Computed values

Q: What does r2SCAN shifted to the HSE06 gap give for Cs2CuF4 in Cmce?
A: The refractive index n (λ → ∞) is 1.52, the electronic contribution to the dielectric constant is 2.31, the n(589 nm) is 1.53, the double refraction at long wavelengths is 0.007, the 589 nm birefringence is 0.010 and the ν_d is 63.

Task: estimate the r2SCAN+rVV10 result for the 119Sn Mössbauer spectrum of Ca3SnI8 in R-3m.
Answer: isomer shift (IS) at the Sn site relative to CaSnO3 or SnO2 4.07 mm/s, quadrupole splitting (QS) at the Sn site -0.03 mm/s, tin electric field gradient (V_zz) 0.34 ×10²¹ V/m² and Sn quadrupolar asymmetry parameter η_Q 0.00

Q: What does r2SCAN give for Ca2AgZn in P21/m?
A: The reflectance (λ = 450 nm) is 65 %, the reflectance (λ = 550 nm) is 72 %, the reflectance (λ = 633 nm) is 70 % and the reflectance (λ = 650 nm) is 71 %.

Q: What does r2SCAN give for WMnIr2 in I4/mmm?
A: The absolute value of the spin moment μ_S at the W site (SOC included) is 0.43 Bohr magnetons and the absolute value of the spin moment μ_S at the Mn site (SOC included) is 3.33 Bohr magnetons.